Computed values

* Cd3 Hg1 Sn4 Te8 (C2/m), indium substituting for tin (InSn) (site 1 of 2), 1 in every 8 substituted: PBEsol electronic density of states near the Fermi level (within about 0.4 eV) 0.306 states/eV per atom
* Co12 Mo2 Ta1 Ti1 (P$\bar{6}$m2), neutral antisite titanium on the molybdenum sublattice (TiMo), 48-atom simulation cell: PBEsol electronic density of states near the Fermi level (within about 0.4 eV) 1.070 states/eV per atom
* Hf6 O1 (R$\bar{3}$), vanadium substituting for hafnium, 1 in every 24 substituted: r2SCAN electronic density of states near the Fermi level (within about 0.4 eV) 0.589 states/eV per atom
* As1 Mg2 Ni3 (R$\bar{3}$m), neutral antisite arsenic on the nickel sublattice (AsNi), 24-atom simulation cell: r2SCAN electronic density of states near the Fermi level (within about 0.4 eV) 0.437 states/eV per atom
* Zr2AuAl2 (C2/m), Pd substituting for Au, 8.33% Pd: r2SCAN electronic density of states near the Fermi level (within about 0.4 eV) 0.578 states/eV per atom
* Ag1 Au6 Sr2 Zn1 (C2/m), neutral vacant gold site (VAu) (site 2 of 2), 30-atom simulation cell: TASK electronic density of states near the Fermi level (within about 0.4 eV) 0.318 states/eV per atom
* GeSi7 (R-3m), Al substituting for Si (next to 6 Si), 1 in 28: HSE06 electronic density of states near the Fermi level (within about 0.4 eV) 0.393 states/eV per atom
* Au1 Cu2 Ni6 Sn3 (I4/mmm): PBEsol electronic density of states near the Fermi level (within about 0.4 eV) 0.564 states/eV per atom
* Cr3 N7 Ti2 Zr2 (R3m), sulfur substituting for nitrogen (SN) (site 4 of 7), 14.3% S doping: OFR2 electronic density of states near the Fermi level (within about 0.4 eV) 0.329 states/eV per atom, spin polarization around the Fermi energy -17.76 %, net spin magnetization integrated over the cell 6.255 Bohr magnetons, largest on-site spin moment 2.655 Bohr magnetons
* Al1 C2 Ge13 (Cm), dopants close together: HSE06 electronic density of states near the Fermi level (within about 0.4 eV) 0.104 states/eV per atom
* Mo3 S7 Se1 Ta1 (P3m1), neutral antisite selenium on the sulfur sublattice (SeS) (site 3 of 7), 48-atom simulation cell: optB88-vdW electronic density of states near the Fermi level (within about 0.4 eV) 0.194 states/eV per atom
* Al3 Ta5 (Fmmm), tin substituting for tantalum (SnTa) (14-fold site), 1 in every 20 substituted: HSE06 electronic density of states near the Fermi level (within about 0.4 eV) 0.345 states/eV per atom